DFT results

KCoFeF7 (space group Imma) / r2SCAN+U / largest local moment: 3.92 Bohr magnetons / J$_{s}$: 0.08 T / E(lowest non-FM order) − E(FM): -96 meV per magnetic atom
cubic LuScF$_{6}$ (space group Fm$\bar{3}$m) / HSE / theoretical minimum direct band gap: 9.43 eV / mass per unit volume: 3.86 g/cm3
Mn2Os (space group Fd-3m) / GGA-PBE / bulk modulus B$_{0}$: 317 GPa
rhombohedral K$_{4}$MgP$_{2}$ (space group R$\bar{3}$m) / r²SCAN / magnetization M: 0.00 μB per atom